Computed values

Within GGA-PBEsol, Ga₃P₂As [P3m1] (remark: doubtful: it includes the strain energy of another functional's geometry) is found to have a ΔHf of -0.35 eV per atom.

Within GGA-PBEsol, CoNiSi2 [Pmc21] (remark: doubtful: it includes the strain energy of another functional's geometry) is found to have a ΔHf of -0.61 eV per atom.

Within MACE-MPA-0 (machine-learned potential), Ta3S4 [C2/m] is found to have a ΔHf of -0.94 eV per atom.

Ti₄NbN₅ [Immm] was studied in PET-OMAD-S (machine-learned potential), where its ΔHf equals -1.81 eV per atom.